Simulation summary

one-shot HSE06 on r²SCAN+rVV10 orbitals and geometries run on free-standing rutile (P42/mnm) TiO2(001) slab with 7 cation layers, no adsorbates (remark: not checked against measurements; one-shot gaps come out too wide in this compound; the k-mesh can miss a band edge) finished: electron affinity referenced to the mean vacuum level of the two surfaces = 3.05 eV, calculated bandgap energy (counting any surface states) = 3.76 eV
r²SCAN+rVV10 run on hydroxylated m-HfO2(-111) with 2.3 terminal and 2.3 bridging OH groups per nm², gain peak (mostly the O-H stretch of weakly hydrogen-bonded OH bonded to Hf) in the infrared difference spectrum (after less before, reacting groups only, field normal to the surface, 20 cm-1 line width) of the step Mo(CO)6 → Mo(CO)5* + CO, 1.3 nm² per periodic cell (remark: not checked against measurements; the product may have lower forms) finished: ΔIIR gained per cell (equal-height single line) = 6.4 km/mol
r²SCAN+rVV10//rev-vdW-DF2 run on elementary step SiF(CH3)2* + * → Si(CH3)2* + F* on Ru(0001) (remark: not checked against measurements) finished: reaction energy with each species adsorbed separately = 0.57 eV
PW6B95-D3(BJ)//ωB97X-D3(BJ) run on the gas-phase abstraction AlCl3 + H → AlCl2 + HCl finished: enthalpy of reaction at 298 K = 47.6 kJ/mol
transition-state theory on PBEsol with r²SCAN+rVV10's prefactor run on isolated Cu adatom on Ir(111) under 1.5% biaxial compressive strain (remark: not checked against measurements) finished: jump rate per path along the easiest diffusion direction at 25 °C = 5.2e+09 s⁻¹, jump rate per path along the easiest diffusion direction at 100 °C = 1.8e+10 s⁻¹, jump rate per path along the easiest diffusion direction at 250 °C = 7e+10 s⁻¹
r²SCAN+rVV10//rev-vdW-DF2 run on Al(CH2CHCH2)Cl2 adsorbed on Al/Ni-terminated NiAl(110) (remark: the same calculation in rev-vdW-DF2 missed its lab check) finished: Ead (negative = bound) = -2.07 eV, E_form using solid Al and CH4, HCl and H2 gases as references = -0.53 eV
r²SCAN+rVV10 run on bare Cu(111), full inhibitor layer of butyltrihydroxysilane (bound by Si(nBu)(OH)3 → SiC4H11O3* + ½ H2), 1.48 nm² cell, 5.4 molecules per nm² (remark: some protons have moved) finished: van der Waals surface coverage = 1, largest gap diameter = 0.0 Å, average elevation of the molecules' outermost atoms above the surface = 8.9 Å
r²SCAN with a full core hole run on amorphous In-Ga-Zn oxide (In:Ga:Zn = 3:1:1), O atom (neighbours Ga at 1.85 Å (which has 4 O), In at 2.10 Å (5 O), In at 2.19 Å (6 O)), defect-free, quenched sample 2, 1 eV broadening, energy scale calibrated to ZnO's measured peak (remark: not checked against measurements; a learned potential made the glass) finished: O K-edge XANES peak height (absolute cross section, peak 1 of 2) = 1.31 Mb, O K-edge XANES peak height (absolute cross section, 2nd of 2 peaks) = 0.73 Mb
r²SCAN + defect scattering theory run on Zr4Al3 in #191, Zr_Al defect (remark: not checked against measurements) finished: orientationally averaged specific residual resistivity (dilute limit) = 53.4 μΩ cm per at.%, dilute-limit defect resistivity per at.% for current along a = 71.6 μΩ cm per at.%, c-axis residual resistivity per atomic percent in the dilute limit = 17.2 μΩ cm per at.%
PBEsol run on Si(001)-2×1 surface without adsorbates, band of the symmetric C-H stretch of CH3 bonded to Si (one mode per cell) at the reacting site after the step SiH3CH3(g) → SiH2CH3* + H* (at neighbouring atoms of two dimers in one row (bare Ge and bare Ge)), 2.4 nm² per periodic cell (remark: the product may have lower forms) finished: wave number (harmonic) = 2940 cm⁻¹
PBE0-D3(BJ)//ωB97X-D3(BJ) run on the gas-phase ion-pair formation e⁻ + GeMeF → GeF⁺ + CH3⁻ + e⁻ (remark: not checked against measurements) finished: thermodynamic threshold (T = 0 K) = 10.37 eV
HSE06 run on monoclinic ZrO2 in P21/c, Si on Zr's site, charge +1, spin 1/2, about C1 symmetry, nucleus: Zr with 7 O at 2.08 to 2.19 Å, 2.08 Å from the atom with the most spin (remark: the isotropic part is numerically unsure by about 3 MHz; the isotropic part lacks core polarization) finished: zirconium-91 principal hyperfine coupling (smallest in magnitude) = 13.6 MHz, ⁹¹Zr principal hyperfine coupling constant of intermediate magnitude = 14.2 MHz, ⁹¹Zr principal hyperfine coupling constant of largest magnitude = 15.3 MHz